## Pb4Sn2Sb2O13 (Imm2)
r2SCAN results
hole mass (along a): 2.4 m_e
hole mass (along c): 4.7 m_e
hole mass (along b): 6.4 m_e

## BeMnPaO5 (C2/c)
r2SCAN+U results
hole mass (at 8° from [10−1]): 3.2 m_e
hole mass (at 8° from [101]): 4.1 m_e
hole mass (along b): 4.8 m_e

## ZrTiPd2Sn2 (Pm)
r2SCAN results
hole mass (at 6° from a): 0.98 m_e
hole mass (across that direction): 1.1 m_e

## AgZnFeF6 (P-31c)
r2SCAN+U results
hole mass (in the ab plane): 11 m_e
hole mass (along c): 6.6 m_e

## uranyl selenate (UO2(SeO4)) (P2_1/c)
r2SCAN results
hole mass (at 3° from the normal to the ab plane): 3.5 m_e
hole mass (along b): 8.3 m_e
hole mass (at 3° from a): 24 m_e

## CuMnP2S6 (C2)
r2SCAN+rVV10 results
hole mass (along b): 1.3 m_e
hole mass (at 20° from the normal to the bc plane): 2.9 m_e
hole mass (at 13° from [10−1]): 4.5 m_e

## sodium dimolybdate (Na2Mo2O7) (Cmce)
r2SCAN results
hole mass (along a): 4.3 m_e
hole mass (along b): 13 m_e
hole mass (along c): 23 m_e

## Ag3OF2 (C2/m)
r2SCAN results
hole mass (normal to the ab plane): 1.2 m_e
hole mass (along b): 2.8 m_e
hole mass (along a): 8.4 m_e

## HgCd2Te2Se (Cmc2_1)
r2SCAN+rVV10 results
hole mass (along b): 0.53 m_e
hole mass (along a): 0.94 m_e
hole mass (along c): 1.2 m_e

## C8H11N3O6S (P-1)
r2SCAN+rVV10 results
hole mass (along a): 11 m_e

## C18H11BF2N2O2 (P2_1)
r2SCAN+rVV10 results
hole mass (along b): 1.6 m_e
hole mass (along a): 2.5 m_e

## Nb3SI6Br (P3m1)
r2SCAN+rVV10 results
hole mass (in the ab plane): 4.7 m_e
hole mass (along c): 4.9 m_e

## La2CdCl8 (C2/m)
r2SCAN+rVV10 results
hole mass (along b): 2.5 m_e
hole mass (at 29° from [101]): 3.5 m_e
hole mass (at 21° from [10−1]): 17 m_e

## InNbTeO5(TeO3) (Pca2_1)
r2SCAN results
hole mass (along c): 1.4 m_e
hole mass (along a): 1.5 m_e

## Cs6SnCl8 (R-3)
r2SCAN+rVV10 results
hole mass (in the ab plane): 19 m_e

## Eu(NO3)(OH)2 (P2_1)
r2SCAN+rVV10 results
hole mass (along b): 23 m_e
hole mass (at 7° from c): 39 m_e

## Na5ReN4 (Pmmn)
r2SCAN results
hole mass (along c): 2.6 m_e
hole mass (along a): 2.7 m_e
hole mass (along b): 4.6 m_e

## RbSbH2Br8 (P-1)
r2SCAN+rVV10 results
hole mass (at 3° from [1−10]): 1.3 m_e
hole mass (along [110]): 3.5 m_e
hole mass (at 3° from the normal to the ab plane): 15 m_e

## RbSbTe2 (R-3m)
r2SCAN+rVV10 results
hole mass (in the ab plane): 0.65 m_e
hole mass (along c): 12 m_e

## FeNpI6 (P-31m)
r2SCAN+U+rVV10 results
hole mass (in the ab plane): 2.5 m_e
hole mass (along c): 8.7 m_e

## Cs2LiAsS4 (Cmc2_1)
r2SCAN+rVV10 results
hole mass (along a): 0.54 m_e
hole mass (along c): 3.8 m_e
hole mass (along b): 21 m_e

## SmTbY2N4 (P2/m)
r2SCAN results
hole mass (along b): 0.48 m_e
hole mass (at 7° from [101]): 0.51 m_e
hole mass (at 7° from [10−1]): 0.52 m_e

## KEuGe2O6 (C2/c)
r2SCAN results
hole mass (along b): 25 m_e
hole mass (at 18° from c): 28 m_e
hole mass (at 18° from the normal to the bc plane): 34 m_e

## C10H8Cl2Cu2N2 (P-1)
r2SCAN+rVV10 results
hole mass (at 6° from [11−1]): 45 m_e

## Y2CuGe2O8 (Cm)
r2SCAN results
hole mass (at 2° from the normal to the bc plane): 4.7 m_e
hole mass (at 2° from c): 13 m_e
hole mass (along b): 33 m_e

## CsMn2GeCl8 (P-3)
r2SCAN+U+rVV10 results
hole mass (in the ab plane): 16 m_e
hole mass (along c): 9.1 m_e

## C18H46Cl2N2O2Si2 (P-1)
r2SCAN+rVV10 results
hole mass (at 6° from the normal to the ac plane): 9.8 m_e
hole mass (at 6° from a): 18 m_e

## scandium aluminate (ScAlO3) (R-3)
r2SCAN results
hole mass (in the ab plane): 4.2 m_e
hole mass (along c): 3.4 m_e

## TlCa2TaO6 (R3)
r2SCAN results
hole mass (in the ab plane): 9.1 m_e
hole mass (along c): 2.8 m_e

## Sn2TeSe (Pmc21)
r2SCAN+rVV10 results
hole mass (along a): 0.15 m_e
hole mass (along b): 0.62 m_e
hole mass (along c): 1.0 m_e

## Cs3KIn2Cl6 (C2/m)
r2SCAN+rVV10 results
hole mass (at 13° from a): 2.2 m_e
hole mass (along b): 3.5 m_e
hole mass (at 13° from the normal to the ab plane): 12 m_e

## Ba4Ge3S9Cl2 (P6_3)
r2SCAN+rVV10 results
hole mass (in the ab plane): 10 m_e
hole mass (along c): 5.8 m_e